Computed values

gaseous Se(NHMe)(NEtMe), name: (ethylmethylamido)(methylamido)selenium; ωB97X-D3(BJ); Se partial atomic charge (Hirshfeld) 0.14 e; HPA charge on the methylamido ligand -0.06 e; Hirshfeld charge of the ethylmethylamido group -0.08 e
gaseous SePh2⁺, doublet, cation of: diphenylselenium; ωB97X-D3(BJ); Se partial atomic charge (Hirshfeld) 0.41 e; Hirshfeld charge on each phenyl ligand 0.29 e; Hirshfeld spin population on the Se atom 0.56; Hirshfeld spin population on each phenyl ligand 0.22